DFT results

* CdS (P6$_3$mc), prism-plane stacking fault with (11$\bar{2}$0) fault plane, with a shift of 1/2[1-101]: LDA on r2SCAN geometries (remark: not checked against measurements) fault energy per unit area 286 mJ/m²
* the reaction CNH2* → NH2* + C* on Ni-terminated δ-Ni2Si(100) (axes b < a < c): rev-vdW-DF2 (remark: the surface itself rearranges) C–N distance in the transition state, breaking bond 2.13 angstrom, rigid-slab imaginary frequency at the first-order saddle point, given as a positive number 288 cm⁻¹, total net Bader charge of the adsorbed species in the TS geometry -1.51 e, ZPE correction to the forward barrier -0.07 eV
* a free-standing (100) film of 6 cation layers cut from rutile (P42/mnm) TiO2, at +2% biaxial strain, bare: one-shot HSE06 on r2SCAN+rVV10 orbitals and geometries (remark: not checked against measurements; these methods wrongly put other TiO2 phases below rutile) energy relative to the bulk rutile (P42/mnm) phase without strain 236.2 meV per cation, energy of the equally strained crystal that it was cut from relative to the bulk rutile (P42/mnm) phase without strain 35.1 meV per cation
* substitutional nitrogen impurity (N_O) in amorphous In-Ga-Zn-O of composition In:Ga:Zn = 2:3:1, at an O site originally bonded to Ga at 1.88 Å, Ga at 2.02 Å, Zn at 2.12 Å, In at 2.22 Å, Fermi level at the conduction band minimum, against ½N2 and ½O2: r2SCAN (remark: a learned potential made the glass; not checked against measurements, and a related check on crystals missed; a single hole may be bound too weakly; one site in one model) E$_f$ (q = 0) 4.82 eV
* Ni(iPr-amd)2 adsorbed on Al/Ni-terminated NiAl(110) precovered with 2.4 CH3 per nm², 1.64 nm² cell, iPr-amd: N,N'-diisopropylacetamidinate: r2SCAN+rVV10//rev-vdW-DF2 (remark: the same calculation in rev-vdW-DF2 missed its lab check on clean surfaces) energy of adsorption (negative = exothermic) -1.47 eV
* P21/c Hf$_{0.5}$Zr$_{0.5}$O$_2$ with 12.5% of the cations replaced by Nd, charge-balanced by O vacancies at 3.12% site concentration, stress-free, one quasi-random Hf14Zr14Nd4O62 cell: PBEsol (remark: not checked against measurements) tr(ε$_∞$)/3 5.02
* bare W(110), reaction Hf(NEtMe)4 → Hf(NEtMe)3* + NEtMe* (Hf(NEtMe)4 = tetrakis(ethylmethylamido)hafnium) at a full inhibitor layer of pyridine (bound by pyridine → C5H4N* + ½ H2; 4.7 per nm²), less one molecule per cell,, 1.48 nm² cell: optB88-vdW//r2SCAN+rVV10 (remark: not checked against measurements; from a constrained structure, not a true saddle) transition-state level, with the zero of energy at the separated reactants 2.74 eV, activation barrier from the adsorbed state 3.90 eV, change in transition-state energy due to the inhibitor (inhibited − uninhibited, most favorable site on each) 5.43 eV
* butanal adsorbed on Si(100)-(2×1), with one H on each dimer atom, coverage 0.85 per nm², intact: r2SCAN+rVV10 (remark: not checked against measurements; at best metastable, as a reacted form is lower in r2SCAN+rVV10) adsorption energy, defined as E(adsorbate/surface) − E(surface) − E(free adsorbate) -0.35 eV
* coincidence interface of Cu(111) with bcc Ta(110), matched at 14:10 surface cells, rotated by 10.2°, Ta strained by 3.1% and -2.7%: r2SCAN (remark: this method missed its lab check; an idealized interface) work of adhesion per unit area 3.49 J m-2
* α-quartz SiO2(0001) with 9.7 geminal silanols per nm², etch step (*O)2SiF(OH) + H2O(g) → (*O)SiF(OH)2 + *OH (H2O breaking the Si-O back bond), 1.44 nm² cell: r2SCAN+rVV10 transition-state Bader charge of the reacting Si atom 3.35 e, transition-state Bader charge of the reacting H atom 0.65 e
* clean monoclinic HfO$_2$($\bar{1}$11) surface, recoil ejection of O from the surface, kick along the outward normal to the O atom, which has 3 O-Hf bonds to the surface and lies 0.46 Å below the highest atom, 1.31 nm² cell at 0 K, one trajectory after a recoil of 10.77 eV: r2SCAN molecular dynamics magnetisation integrated within the O's atomic spheres at t = 4.81 fs 0.00 μ_B, magnetisation integrated within the O's atomic spheres at t = 10.15 fs 0.00 μ_B, magnetisation integrated within the O's atomic spheres at t = 15.52 fs 0.00 μ_B, magnetisation integrated within the O's atomic spheres at t = 23.76 fs 0.67 μ_B, magnetisation integrated within the O's atomic spheres at t = 33.86 fs 1.10 μ_B, magnetisation integrated within the O's atomic spheres at t = 43.55 fs 1.19 μ_B
* gas-phase reaction Ir(C5Me5)(CO)2 → Ir(C5Me5)(CO) + CO: a collision-limit estimate on PBE0-D3(BJ) (remark: not checked against measurements; a ground state's spin is unsure) log10 of an upper bound on the high-pressure rate constant in s⁻¹ at 200 °C -12.9, log10 of an upper bound on the high-pressure rate constant in s⁻¹ at 300 °C -7.3, log10 of an upper bound on the high-pressure rate constant in s⁻¹ at 400 °C -3.4
* a 6-atom Sn cluster on hydroxylated α-Al2O3(0001), with 15.3 bridging OH per nm², lowest form found, unreacted with the surface: r2SCAN+rVV10 (remark: this method missed its lab check) energy per atom to break the cluster up completely into isolated adatoms on the surface 1.48 eV, cohesive energy per atom of the adsorbed cluster, including its bonding to the surface, vs. free atoms (positive = bound) 2.86 eV, reaction energy for dissociation into adsorbed fragments of 4 and 2 atoms 2.40 eV, reaction energy for dissociation into adsorbed fragments of 3 and 3 atoms 3.84 eV
* gaseous BH(CO), name: carbonylhydridoboron: ωB97X-D3(BJ) zero-point energy E$_{ZP}$ 0.485 eV, ω$_{min}$ (harmonic) 398 cm⁻¹, largest harmonic wavenumber 2879 cm⁻¹
* the gas-phase dissociative electron attachment e⁻ + SeH(OEt) → SeH⁻ + OEt: r2SCAN-D4//ωB97X-D3(BJ) (remark: not checked against measurements; a structure keeps a stray imaginary mode) 0 K thermochemical limit for the reaction -0.16 eV
* rutile TiO$_2$ supercell (16 formula units) containing 1 interstitial H plus 1 N substituting for O, lowest arrangement found, stress-free, space group Cm, the ideal rutile cell's axes a ≤ b: PBEsol on r2SCAN+rVV10 geometries (remark: not checked against measurements; the rutile cell can't hold a distortion that may lower it) mean Born effective charge Z*$_{aa}$ of Ti 6.09 e, avg. Ti Born effective charge (BEC, bb component) 6.22 e, ⟨Z*$_{cc}$⟩ of Ti 7.49 e, mean Born effective charge Z*$_{aa}$ of N -2.99 e, avg. N Born effective charge (BEC, bb component) -2.96 e, ⟨Z*$_{cc}$⟩ of N -3.49 e
* Sn-substituted 3C-SiC (F-43m, 1.56% of the C sublattice, dopant concentration 7.6×10²⁰ cm⁻³), periodic array of neutral dopants, at the undoped r2SCAN lattice, no spin-orbit coupling: HSE06 on r2SCAN geometries (remark: not checked against measurements) calculated mean energy of the lowest impurity band in the gap (above the valence band edge) 0.62 eV, calculated bottom of the lowest impurity band in the gap (above the valence band edge) 0.52 eV, calculated top of the lowest impurity band in the gap (above the valence band edge) 1.22 eV, filling of the lowest impurity band in the gap 100 %, share on Sn of the lowest impurity band in the gap 36 %, share on Sn's neighbors of the lowest impurity band in the gap 22 %
* 180° DW on (10$\bar{1}$0) in wurtzite-type MgSe, the zigzag inversion boundary IDB*: RPA@r2SCAN on r2SCAN+rVV10 geometries (remark: not checked against measurements; in a short cell, with convergence untested) domain wall formation energy (DWE) 83 mJ/m², ΔE‡ for a one-step displacement of the whole domain wall, per wall area 187.0 mJ/m²
* subsurface O_i in NiSi$_2$(111) (Si termination), the most weakly bound atom of an adsorbed layer of 5.9 O atoms/nm² (3 per cell), with the others left on the surface, most stable site up to 2.58 Å deep: rev-vdW-DF2 (remark: this method missed its lab check on pure metals; the layer reconstructs the surface, and other reconstructions may be lower; a whole plane shifted sideways, so it may depend on the slab's size; reference state: metastable, as a structure with a displaced host atom lies lower) relative energy (on-surface oxygen taken as zero) 0.89 eV
* amorphous InGaZnO$_4$ with a low mass density of 5.53 g cm⁻³, Ga atom (bonded to 5 O; 3.26 Å from the defect) at an O vacancy (charge +2; the missing O was bonded to 3 In and 1 Ga; nearest metals Ga at 2.1 Å, In at 2.3 Å, In at 2.6 Å, In at 2.6 Å and Ga at 3.3 Å): r2SCAN (remark: not checked against measurements; a learned potential made the glass; includes a lasting rearrangement of the glass; without the cell's charged background, about 0.2 eV higher per unit of positive charge; with the core hole its sign may differ) initial-state contribution to the Ga 1s binding energy shift from the average over Ga atoms in the defect-free film 0.35 eV, Ga 1s BE shift (initial state only, same atom, defective minus pristine) 0.15 eV
* cyclo[CH2CH2CH2CH2CH2CH2] adsorbed on Mo/N-terminated β-Mo2N(001): rev-vdW-DF2 change in zero-point energy upon adsorption -0.05 eV, net QTAIM charge on the adsorbate -0.04 e, ΔWF on adsorption, 1.08 nm² per adsorbate -0.69 eV, highest harmonic vibrational frequency of the adsorbate 2981 cm⁻¹
* SiO2 on the polar faces of GaN, model's 64 N atoms bonded to four Ga in the GaN in a stack: PBEsol on HSE06 geometries (remark: atoms' shifts narrowly missed their lab check; one small model of the interface) mean initial-state N 1s core-level shift (CLS), referenced to the average BE inside the GaN -0.03 eV, minimum initial-state N 1s core-level shift relative to the mean line inside the GaN -0.67 eV, top of the range of initial-state N 1s core-level shifts referenced to the average line inside the GaN 0.47 eV
* antipolar orthorhombic Pbca HfO$_2$ with a titanium cation fraction of 6.25%, clamped to the polar phase's (001) plane at +3% biaxial strain, in its own lowest orientation, one quasi-random Hf30Ti2O64 cell: r2SCAN+rVV10 (remark: not checked against measurements) energy relative to the monoclinic film 90.0 meV per formula unit
* amorphous mixed oxide of indium, gallium and zinc in the atomic proportions 3:1:2, Zn atom (neighbours O at 1.92, 1.98, 2.01 and 2.03 Å; nearest metal Ga at 3.00 Å; 2.03 Å from the defect) at an O vacancy (charge +2; the missing O was bonded to 2 In and 1 Zn; nearest metals Zn at 2.0 Å, In at 2.3 Å, In at 2.6 Å, Ga at 3.2 Å and Zn at 3.3 Å): HSE06 ΔSCF on r2SCAN geometries (remark: not checked against measurements; a learned potential made the glass; without the cell's charged background, about 0.2 eV higher per unit of positive charge) XPS chemical shift ΔE$_b$ of the Zn 2p level relative to its mean in the defect-free film 0.59 eV